[r²SCAN] ternary skutterudite Rh₂Ge₃Se₃, (101̄1) facet, terminated by a half-occupied layer of Ge₂Se₂ over GeSe₂, Ge, 4 Rh, Ge, GeSe₂, Ge₂Se₂ and GeSe₂: surface energy σ = 1.06 J/m²
[r²SCAN] trigonal ordered CuIn₀.₅Ga₀.₅O₂ (P3̄m1, No. 164), (101̄1) facet, terminated by a half-occupied layer of In over O: surface energy σ = 1.02 J/m²
[r²SCAN] Ho2In (P63/mmc), (10-10) surface, ending in HoIn over 2 Ho: surface energy σ = 1.17 J/m²
[r²SCAN] orthorhombic MoO₃ (molybdenum oxide) (Cmcm, No. 63), (111) facet, terminated by a half-occupied layer of O over O and O: surface energy σ = 0.37 J/m²
[r²SCAN] hexagonal LiSrP (lithium strontium phosphide) (P6₃/mmc, No. 194), (0001) facet, terminated by a half-occupied layer of Sr over LiP (remark: The ionisation energy lies outside the usual range, so it may be wrong): surface energy σ = 0.92 J/m²
[r2SCAN+U] orthorhombic HoFeO₃, (100) facet, terminated by 2 O over Ho: surface energy σ = 1.42 J/m²
[r²SCAN] tetragonal NaS₂ (sodium sulfide) (I4̄2d, No. 122), (001) facet, terminated by 2 S over Na, 2 S and 2 Na: surface energy σ = 0.29 J/m²
[r²SCAN] rhombohedral Sr₃GaRhO₆ (strontium gallium rhodium oxide) (R3̄c, No. 167), (011̄2) facet, terminated by a half-occupied layer of SrGa over O: surface energy σ = 1.48 J/m²
[r²SCAN] tetragonal MgHg₂ intermetallic (I4/mmm, No. 139), (001) facet, terminated by Hg over Mg: surface energy σ = 0.81 J/m²
[r²SCAN] orthorhombic Y₃Ga₅ intermetallic (Pnma, No. 62), (110) facet, terminated by Ga over a half-occupied layer of Ga, Ga and YGa: surface energy σ = 1.26 J/m²
[r²SCAN] rhombohedral CdGa₄As₄Se (R3m, No. 160), (112̄0) facet, terminated by CdGa₄As₄Se over CdGa₄As₄Se: surface energy σ = 0.60 J/m²
[r²SCAN] LiLa2HO3 (Immm), (011) surface, ending in half a plane of LiH over O: surface energy σ = 0.87 J/m²
[r²SCAN] orthorhombic RhCuGa₂ intermetallic (Cmme, No. 67), (110) facet, terminated by RhCuGa₂ over RhCuGa₂: surface energy σ = 1.26 J/m²
[r²SCAN] fcc Ni, (100) facet, terminated by Ni over Ni: surface energy σ = 2.56 J/m² [lab value: Ni (Fm-3m): mean surface energy = 2.28 J/m² (crystal-vapor)]
[r2SCAN+rVV10] hexagonal Sc₃AsTe₃ (P6₃/m, No. 176), (101̄0) facet, terminated by Te over Sc: surface energy σ = 0.73 J/m²
[r²SCAN] tetragonal Y₂MoO₆ (yttrium molybdenum oxide) (P4₂/mnm, No. 136), (100) facet, terminated by O over 2 O: surface energy σ = 0.94 J/m²